DFT results

crystal; space group; lab value; functional; remark; enthalpy of formation [eV/atom]
GaBNP; No. 187; -; PET-OMAD-S+D3(BJ) (machine-learned potential); -; -0.06
LaTaO4; P2/c; -; DFT-PBE; -; -3.27
tetragonal PbTiO3; P4mm; formation enthalpy -1195 kJ/mol (298 K); PW91; -; -2.36
C2SiN4; No. 122; -; PET-MAD-S 1.6 (machine-learned potential); -; 0.19
W4S2Se3Te3; No. 156; -; optB88-vdW; doubtful: it includes the strain energy of another functional's geometry; -0.37
TaSi5C5Sn; No. 156; -; rSCAN; doubtful: it includes the strain energy of another functional's geometry; 0.15
HfNb3Se5O3; No. 25; -; DFT-PBEsol; -; -1.45
HfZrTi2S8; No. 6; -; MACE-MPA-0+D3(BJ) (machine-learned potential); -; -1.47